Q: What does r2SCAN-D4//ωB97X-D3(BJ) give for the reaction FeBr2(CO)(g) → FeBr2(g) + CO(g) (remark: not checked against measurements)?
A: The BDE(0 K) is 0.81 eV.

Task: estimate the rev-vdW-DF2 result for a stack of two identically oriented WSe2 monolayers gliding from the AbA BcB to the AbA CaC arrangement (at +1% biaxial strain, sites lettered from the bottom, anions in capitals) (remark: not checked against measurements; sensitive to the choice of valence shells).
Answer: interlayer cohesive energy 22.11 meV/Å², activation energy for interlayer sliding 17.15 meV per unit cell, sliding energy barrier per unit area 1.784 meV/Å² and max. interlayer shear stress 470 MPa

Task: estimate the r2SCAN+rVV10 result for the 180° domain wall on the (11-20) plane in wurtzite Al0.917Sc0.042Y0.042N (the armchair inversion boundary, one random arrangement of 240 sites) (remark: not checked against measurements).
Answer: domain wall energy density 254 mJ/m² and mean ΔE_DW,mig (flat wall, single step) 280 mJ/m²

Task: estimate the LC-ωPBE-D3(BJ)/SMD//B3LYP-D4 with no outer waters result for the aqueous conversion of [TiCl(OH)4]⁻ (trigonal bipyramidal, singlet) to [TiOCl(OH)2]⁻ (tetrahedral, singlet) (balanced by liquid water) (remark: not checked against measurements).
Answer: ΔG⦵ at 25 °C -9.7 kJ mol⁻¹

Task: estimate the r2SCAN ΔSCF on r2SCAN+rVV10 geometries result for a Hf atom (bonded to 4 Br, and to 2 O of the surface) of intact adsorbed HfBr4 on Mo(110), with half a layer of O in threefold hollows (2×1) (coverage 0.89 per nm²) (remark: not checked against measurements; partly dissociated, with a bond stretched by over 18%; less sure for a transition metal in a compound).
Answer: ΔE_B(Hf 4f7/2) relative to Hf bound to 4 Br in HfBr4(g), with the adsorbate-free work function φ added to the Fermi-referenced E_B -2.45 eV, Hf 4f7/2 BE shift due to initial-state effects, relative to Hf with bonds to 4 Br in HfBr4 vapor, with the adsorbate-free surface's WF added -0.06 eV and Hf 4f7/2 binding-energy shift due to final-state effects, relative to hafnium bonded to 4 bromine atoms in gaseous HfBr4, after adding the work function of the surface without adsorbates -2.39 eV

Task: estimate the HSE06 (partly with r2SCAN force constants) + T-matrix and Boltzmann transport result for Al on In's site in wurtzite InN (space group P63mc) (neutral, 1e20 defects/cm³, averaged over directions) (remark: the same calculation in r2SCAN missed its lab check).
Answer: lattice thermal conductivity at 300 K with a boundary scattering length of 20 nm 10.4 W m-1 K-1, lattice thermal conductivity at 300 K with a boundary scattering length of 100 nm 22.8 W m-1 K-1 and lattice thermal conductivity at 300 K with a boundary scattering length of 1000 nm 44.6 W m-1 K-1

Q: What does HSE06-D3(BJ)//r2SCAN+rVV10 give for the etch step (*Si)(*SiH)SiF2 + H2O(g) → (*SiH)SiF2(OH) + *SiH (H2O breaking the Si-Si back bond; once the site has reacted with 1 HF) on H/Si(110) at a coverage of one H on every top-layer Si atom (1.25 nm² cell) (remark: its k-points omit Γ, so the gap may be too wide)?
A: The computed pre-reaction bandgap of the thin slab with surface states is 2.49 eV, the pre-reaction highest occupied energy level of the slab with respect to vacuum is -5.75 eV, the slab conduction band minimum (CBM) including surface states, relative to vacuum, before reaction is -3.26 eV, the computed band gap of the thin slab at the transition state, including surface states is 2.31 eV and the computed electronic gap of the thin slab model with surface-bound products, counting surface states is 2.55 eV.

Q: What does r2SCAN+rVV10 give for indium and tantalum co-doped ZrO2, antipolar orthorhombic phase (Pbca), at 3.12% and 3.12% of cation sites, respectively (stress-free, one quasi-random Zr30InTaO64 cell)?
A: The effective coordination number of oxygen is 3.4 and the average bond distance of O to its bonded neighbors is 2.144 Å.

Task: estimate the r2SCAN result for a Ga atom (bonded to 4 O; 3.15 Å from the defect) at interstitial H (charge -1; as H on metal; nearest metals Ga at 1.6 Å, Ga at 2.5 Å, In at 2.7 Å, Ga at 3.2 Å and Ga at 3.8 Å) in amorphous InGaZnO4 of low density (5.24 g/cm³) (remark: not checked against measurements; a learned potential made the glass; usually not the lowest form at this charge; without the cell's charged background, about 0.2 eV higher per unit of positive charge; with the core hole its sign may differ).
Answer: initial-state chemical shift of the Ga 1s binding energy from its mean in the defect-free film -0.61 eV and initial-state ΔBE(Ga 1s) vs. the same atom without the defect 0.02 eV

Task: estimate the r2SCAN with a full core hole result for an O atom (neighbours In at 2.07 Å (which has 5 O), In at 2.12 Å (6 O), In at 2.23 Å (5 O), In at 2.28 Å (5 O); 2.43 Å from the defect) at an O vacancy (charge +2; the missing O was bonded to 3 In; nearest metals In at 2.1 Å, In at 2.4 Å, In at 2.5 Å, Ga at 3.1 Å and Zn at 3.5 Å) in amorphous In-Ga-Zn-O (In:Ga:Zn = 5:1:3) (remark: such values missed their lab check; a learned potential made the glass).
Answer: O K-edge XANES onset shift (same atom, with defect minus without) -0.07 eV and O K-edge XAS centroid shift vs. the same atom in the defect-free structure 0.60 eV

Task: estimate the HSE06 result for the phosphorus-vacancy pair (P_Si–V_O) in quartz (silica) (space group P3_221) (in its lowest form at each charge) (remark: not checked against measurements).
Answer: ΔE^f (q = +1, E_F = E_v, hydrostatic, ΔV/V_0 = -1.5%) -85 meV, ΔE^f (q = +1, E_F = E_v, hydrostatic, ΔV/V_0 = +1.5%) 96 meV, formation energy at -2% (001) biaxial strain relative to the unstrained crystal, charge state +1, Fermi level at the valence band maximum -198 meV, formation energy at +2% (001) biaxial strain relative to the unstrained crystal, charge state +1, Fermi level at the valence band maximum 273 meV, change in defect formation energy at -1% strain under uniaxial stress along [100] for charge state +1, most favorable orientation, Fermi level at the VBM -90 meV and change in defect formation energy at +1% strain under uniaxial stress along [100] for charge state +1, most favorable orientation, Fermi level at the VBM 35 meV

Q: What does scalar-relativistic r2SCAN give for an isolated pair of neutral O and Na atoms (lowest electronic state found, spin-unrestricted)?
A: The ⟨S²⟩(R = 0.7 Å) is 0.75, the ⟨S²⟩(R = 0.8 Å) is 0.75, the ⟨S²⟩(R = 0.9 Å) is 0.75, the ⟨S²⟩(R = 1 Å) is 0.75, the ⟨S²⟩(R = 1.1 Å) is 0.75 and the ⟨S²⟩(R = 1.2 Å) is 0.75.

Task: estimate the optB88-vdW//r2SCAN+rVV10 result for the reaction N-H* + Ru(cymene)(chd) → N-Ru(cymene)(chd·H)* (Ru(cymene)(chd) = (1,3-cyclohexadiene)(p-cymene)ruthenium) at a full inhibitor layer of acetic acid (bound by AcOH + NH2* → C2H3O2* + NH3; 4.3 per nm²) on NH2/NH-terminated amorphous Si3N4 (4.3 NH2/nm², 4.3 NH/nm²) (1.16 nm² cell) (remark: not checked against measurements; a spectator ligand has slipped on or left its metal; its edge-sharing tetrahedra may be unusually reactive; one patch of a glass that a learned potential made; the slab has a lower form).
Answer: energy of the transition state with respect to the separated reactants 1.67 eV, activation barrier relative to the adsorbed state 2.90 eV, ΔE_TS = E_TS(with inhibitor) − E_TS(without inhibitor), best site on each surface 1.38 eV and energy change of reaction from isolated reactants to adsorbed products 0.72 eV

Task: estimate the r2SCAN-D4//ωB97X-D3(BJ) result for the gas-phase dissociative ionization e⁻ + AlCl2(Me-amd) → AlCl(Me-amd) + Cl⁺ + 2 e⁻ (Me-amd: N,N'-dimethylacetamidinato) (remark: not checked against measurements).
Answer: thermodynamic threshold energy at 0 K 18.27 eV

Q: What does r2SCAN+rVV10//rev-vdW-DF2 give for solid Ti(C11H20N3)(iPr-guan)(NMe2)2 (C11H20N3 has SMILES CC(C)(C)n1ccn(C(C)(C)C)c1=[N-]) (molecular crystal, space group P212121, 4 formula units per primitive cell) (remark: the same calculation in rev-vdW-DF2 missed its lab check on differences between like compounds)?
A: The static sublimation energy without vibrational contributions is 152.9 kJ mol⁻¹ and the molar enthalpy of sublimation at T = 298 K, taken as the electronic sublimation energy minus 2RT is 148.0 kJ mol⁻¹.

Q: What does r2SCAN+rVV10 give for N_S in free-standing monolayer 2H-WS2 under 4% biaxial tensile strain (remark: a lower bound, as the guest's own compounds aren't counted; not checked against measurements)?
A: The formation energy of the neutral defect under W-rich conditions, with μ_N referenced to N2 gas is 0.71 eV and the formation energy of the neutral defect under S-rich conditions, with μ_N referenced to N2 gas is 1.91 eV.

Task: estimate the r2SCAN result for vacancy-compensated Sr-doped Pca2₁ ZrO2, Sr on 3.12% of cation sites and vacancies on 1.56% of O sites ((001) film at 0% biaxial strain, one quasi-random Zr31SrO63 cell) (remark: not checked against measurements).
Answer: ε_r^S (static, mean) 26.0, κ along the surface normal of the film (static, fixed strain) 28.5, mean electronic dielectric constant 4.97, low-frequency dielectric constant along [100], the long axis, at constant strain 22.2, b-axis static k value at fixed strain 27.4 and static k value along the polar c axis at fixed strain 28.5

Q: What does HSE06 give for a palladium interstitial defect (Pd_i) in B-tantalum pentoxide (space group C2/c) (remark: a further charge may be stable; a lower state may be missing; this method missed its lab check)?
A: The upper limit of the stable charge-state range is 4 e and the lowest thermodynamically stable charge state is 0.00 e.

Task: estimate the r2SCAN result for a Ga atom (bonded to 4 O; 2.46 Å from the defect) at interstitial H (charge -1; as a hydroxyl; nearest metals Ga at 2.4 Å, Ga at 2.5 Å, Ga at 2.5 Å, Ga at 2.8 Å and In at 2.9 Å) in a-InGaO (In:Ga = 1:1) (remark: such values missed their lab check; a learned potential made the glass; it may ionize in a larger cell; metals trap two of the electrons, and in HSE06 such forms are almost never as stable as charge +1; includes a lasting rearrangement of the glass).
Answer: C_Q(⁷¹Ga) 16.5 MHz and electric field gradient asymmetry parameter 0.44

Q: What does PBE0-D3(BJ)//ωB97X-D3(BJ) give for the reaction SnH(CF3)(g) + e⁻ → SnH(g) + CF3⁺(g) + 2e⁻ (remark: not checked against measurements)?
A: The thermodynamic threshold energy at 0 K is 11.30 eV.

Task: estimate the rev-vdW-DF2 result for decomposition of adsorbed Al(CH3)Cl2 to adsorbed AlCl2 and adsorbed CH3 on Al/Ir-terminated IrAl(110) (remark: this method puts whole depositions too far uphill).
Answer: energy change of the surface reaction, each species adsorbed on its own -0.18 eV

Q: What does DD-PBE0 on HSE06 geometries give for Sn on Hf's site in monoclinic HfO2 (space group P21/c) (charge +1, spin 1/2, about C1 symmetry, nucleus: O with 1 Sn at 2.03 Å and 2 Hf at 2.05 to 2.15 Å, 2.73 Å from the atom with the most spin)?
A: The isotropic part of the ¹⁷O hyperfine tensor is -3.21 MHz, the ¹⁷O dipolar hyperfine coupling T (A∥ = a_iso + 2T) is -4.89 MHz, the ¹⁷O nuclear quadrupole coupling e²Qq/h is -3.18 MHz and the Voronoi atomic spin population ρ is 0.025 electrons.

Task: estimate the RPBE result for the Zr adatom on Al-terminated D023 Al3Zr(101) (ideal cut, lowest-energy termination) (remark: the same calculation in r2SCAN missed its lab check on pure metals' adatoms; its lowest form is Zr on Al's site plus Al adatom; a lower path may exist; may include the magnetism of the slab's underside; uses lower magnetic states in which it wasn't relaxed).
Answer: migration barrier parallel to [010] 1.20 eV, total activation energy of diffusion (E_form + E_mig) in the [010] direction, stoichiometric crystal at 300 °C 2.71 eV, ΔE_mig (∥ [010], relative to lowest metastable state on path) 0.67 eV, E_m (⊥ [010]) 1.77 eV, diffusion activation energy normal to [010], including the defect formation energy, for the stoichiometric crystal at 300 °C 3.28 eV and diffusion barrier across [010] measured from the lowest-energy metastable state on the pathway 1.24 eV

Q: What does r2SCAN with semicore states give for an O atom (bonded to 1 In and 2 Ga at 1.85 to 2.05 Å) in amorphous In-Ga-Zn-O (In:Ga:Zn = 4:2:3) (defect-free, quenched sample 1) (remark: such values missed their lab check; a learned potential made the glass)?
A: The nuclear quadrupole coupling constant C_Q of ¹⁷O is 5.79 MHz.